Calculations on MgAu₂O₄ (I4₁/amd, tetragonal) with DFT (r2SCAN) yield a theoretical band gap of 1.60 eV.

Calculations on SrPbVI₆ (R3, rhombohedral) with DFT-PBE yield a total magnetic moment per atom of 0.33 μB per atom.

With r2SCAN+rVV10, we obtain for Li₂NdTe₂ (P3̄m1, trigonal) a volumetric mass density of 5.20 g/cm³, a formation energy with respect to competing phases of 11 meV atom⁻¹ and a DOS at the Fermi level of 0.22 per eV per atom.

Calculations on Gd₄O₅Se (P3̄m1, trigonal) with DFT (r2SCAN) yield a largest local moment of 6.85 μ_B, a μ_0M_s of 0.00 T and an energy advantage of parallel spin alignment over the best alternative arrangement of -4 meV per magnetic atom.